Calculated properties

[DFT (PBEsol)] AlPtSi (F-43m), cell parameters taken from PtGaSi: computed band-gap energy = 0.00 eV
[rMS-RPBEl] Ga5InSb6 (R3), (0001) in-plane biaxial strain of -2%: computed band-gap energy = 0.00 eV
[GAM] SnIn3AgAu (Pmm2), pressurized to 4.5 GPa: computed band-gap energy = 0.00 eV
[hybrid DFT (HSE06)] Na2K3RbP2 (P3m1): computed band-gap energy = 0.91 eV